Computed values

HSE06//r2SCAN+rVV10 gives the removal of one surface atom as SiF4(g) on initially clean Si(111)-(2×2) adatom–rest-atom surface after adsorption of 10.4 F atoms per nm² (1.53 nm² cell) (remark: not checked against measurements; a rebuilt layer, which a real surface needn't reach; an upper bound) an E_rem, lowest value among the sites found, any ligands sourced from the surface of 1.61 eV.